DFT results

crystal & space group & system & theory & G0W0 quasiparticle band gap including spin-orbit coupling (r2SCAN starting point) [eV] & conduction band edge spin splitting (r2SCAN+G0W0 with SOC) [eV] & spin-orbit-corrected offset of the lowest empty d level above E_C in single-shot GW starting from r2SCAN [eV] \\
\hline
CrSeI & Pmmn & start: r²SCAN & spin-polarised G₀W₀@r²SCAN (with PBE+U's spin-orbit coupling added) & 1.07 & 1.24 & 0.00 \\